First-principles data

Q: What does r²SCAN give for Sc6YInO12 in R-3?
A: The energy of formation is -3.55 eV/atom.

Task: estimate the GGA-PBEsol result for K$_{3}$HF$_{2}$ in Immm.
Answer: mean electron mass 1.04 m_e

Q: What does HISS+SOC give for WMoN2 in P3m1?
A: The volume is 11.4 Å³/atom.

Q: What does vdW-DF-cx give for MgZnSc$_{4}$O$_{8}$ in R3m (with the lattice vectors of MgZnGa$_{4}$O$_{8}$)?
A: The calculated band gap is 3.88 eV.

Task: estimate the r²SCAN result for CrGe$_{2}$ in P6$_{2}$22.
Answer: energy of formation 0.25 eV/atom

Q: What does r²SCAN give for MgCd$_{4}$S$_{2}$Se$_{3}$ in R3m?
A: The mean electron mass is 0.14 m_e.

Task: estimate the optB86b-vdW+U result for Mg$_{2}$Bi$_{2}$O$_{7}$ in C2/m.
Answer: mean electron mass 0.17 m_e

Task: estimate the r2SCAN+D3(BJ) result for BaSr$_{4}$N$_{2}$Te$_{2}$ in C2/m (remark: doubtful).
Answer: mean electronic relative permittivity 5.852 and long-wavelength refractive index (mean over directions) 2.419